First-principles data

formula; case; functional; remark; shortest O-Ru distance [Å]; mean Bader charge of the O solute atoms [e]; mean Voronoi volume of the O solute atoms [Å³]
oxygen-containing 70° asymmetric GB with boundary planes (10 -6 -4 1) and (8 -6 -2 -9) in hcp ruthenium; lowest-lying configuration found, 1.99 solute atoms nm⁻²; r2SCAN; the solute changed the boundary's structure; 1.99; -0.98; 12.6